DFT results

formula  space group  functional  remark  result
Ir5Ni  P4/mmm  DFT (PBEsol)  -  DOS within ~0.2 eV of EF 1.046 states/eV per atom
Y3Rh2Ag  P4/mmm  DFT (PBEsol)  doubtful  DOS within ~0.2 eV of EF 0.726 states/eV per atom
Hf8Ga2SiGe  P422  DFT (LDA)  doubtful: it includes the strain energy of another functional's geometry  ΔEf -0.59 eV per atom
CuGePO  R3m  DFT (r2SCAN)  -  mean atomic volume 15.7 Å3/atom